First-principles data

* PdPb₃P₄ (I4̄2m, tetragonal): SevenNet-l3i5 (machine-learned potential) Voigt–Reuss–Hill shear modulus 13.31 GPa, isotropic Young's modulus in the Voigt–Reuss–Hill (VRH) scheme 37.83 GPa, elastic tensor component C11 91.99 GPa, elastic tensor component C12 73.23 GPa, elastic tensor component C13 73.29 GPa, elastic tensor component C33 97.88 GPa
* ScPt₂Ag (P4/mmm, tetragonal): PET-MAD-S 1.6 (machine-learned potential) Voigt–Reuss–Hill shear modulus 66.02 GPa, isotropic Young's modulus in the Voigt–Reuss–Hill (VRH) scheme 173.2 GPa, elastic tensor component C11 215.1 GPa, elastic tensor component C12 114.9 GPa, elastic tensor component C13 120.6 GPa, elastic tensor component C33 241.0 GPa
* DyHgPb (F-43m): MACE-MPA-0 (machine-learned potential) Voigt–Reuss–Hill shear modulus 6.88 GPa, isotropic Young's modulus in the Voigt–Reuss–Hill (VRH) scheme 19.60 GPa, elastic tensor component C11 50.27 GPa, elastic tensor component C12 39.86 GPa, elastic tensor component C44 8.29 GPa, Poisson's ratio ν_H in the Hill approximation 0.425
* Pt₆InSb (P4/mmm, tetragonal): PET-OMat-S (machine-learned potential) Voigt–Reuss–Hill shear modulus 45.61 GPa, isotropic Young's modulus in the Voigt–Reuss–Hill (VRH) scheme 126.5 GPa, elastic tensor component C11 229.6 GPa, elastic tensor component C12 168.3 GPa, elastic tensor component C13 159.0 GPa, elastic tensor component C33 235.2 GPa
* YbCl2 (Pnnm), on the lattice of YbBr2: PBEsol (remark: 4f levels left out) Voigt–Reuss–Hill shear modulus 12.94 GPa, isotropic Young's modulus in the Voigt–Reuss–Hill (VRH) scheme 30.90 GPa, Poisson's ratio ν_H in the Hill approximation 0.194, longitudinal acoustic velocity (polycrystalline average) 2.783 km/s, S-wave velocity of the polycrystalline material 1.715 km/s
* Ba₂NbIrO₆ (Fm3̄m, cubic): SevenNet-l3i5 (machine-learned potential) Voigt–Reuss–Hill shear modulus 68.48 GPa, isotropic Young's modulus in the Voigt–Reuss–Hill (VRH) scheme 179.6 GPa, elastic tensor component C11 281.1 GPa, elastic tensor component C12 97.40 GPa, elastic tensor component C44 56.18 GPa, Poisson's ratio ν_H in the Hill approximation 0.311
* Zr₃Ni₂Cu (P4/mmm, tetragonal): SevenNet-0 (machine-learned potential) Voigt–Reuss–Hill shear modulus 12.10 GPa, isotropic Young's modulus in the Voigt–Reuss–Hill (VRH) scheme 35.06 GPa, elastic tensor component C11 117.8 GPa, elastic tensor component C12 108.4 GPa, elastic tensor component C13 117.9 GPa, elastic tensor component C33 145.9 GPa
* ZnAlPSe (R3m, rhombohedral): MACE-MPA-0 (machine-learned potential) Voigt–Reuss–Hill shear modulus 32.57 GPa, isotropic Young's modulus in the Voigt–Reuss–Hill (VRH) scheme 85.31 GPa, elastic tensor component C11 125.3 GPa, elastic tensor component C12 55.46 GPa, elastic tensor component C13 41.97 GPa, elastic tensor component C33 142.2 GPa
* MnFeZn2 (I4/mmm), at 3 GPa: SevenNet-l3i5 (machine-learned potential) Voigt–Reuss–Hill shear modulus 51.61 GPa, isotropic Young's modulus in the Voigt–Reuss–Hill (VRH) scheme 140.1 GPa, elastic tensor component C11 193.5 GPa, elastic tensor component C12 138.0 GPa, elastic tensor component C13 148.7 GPa, elastic tensor component C33 219.3 GPa
* ordered Hg₀.₅Zn₀.₅Te (P6₃mc, hexagonal): PET-OMat-S (machine-learned potential) Voigt–Reuss–Hill shear modulus 15.88 GPa, isotropic Young's modulus in the Voigt–Reuss–Hill (VRH) scheme 41.73 GPa, elastic tensor component C11 57.95 GPa, elastic tensor component C12 29.29 GPa, elastic tensor component C13 23.14 GPa, elastic tensor component C33 69.97 GPa
* PbGeAs₂ (Fdd2, orthorhombic): PET-OMat-S (machine-learned potential) (remark: doubtful: it relaxed to a cell whose proportions differ from the given one's by over 8%) Voigt–Reuss–Hill shear modulus 19.64 GPa, isotropic Young's modulus in the Voigt–Reuss–Hill (VRH) scheme 50.36 GPa, Poisson's ratio ν_H in the Hill approximation 0.282, longitudinal acoustic velocity (polycrystalline average) 3.141 km/s, S-wave velocity of the polycrystalline material 1.731 km/s, Debye temperature derived from elastic moduli 190.9 K
* WRu8 (I4/mmm): GFN1-xTB (tight binding) Voigt–Reuss–Hill shear modulus 143.1 GPa, isotropic Young's modulus in the Voigt–Reuss–Hill (VRH) scheme 352.6 GPa, elastic tensor component C11 450.1 GPa, elastic tensor component C12 59.06 GPa, elastic tensor component C13 152.8 GPa, elastic tensor component C33 345.1 GPa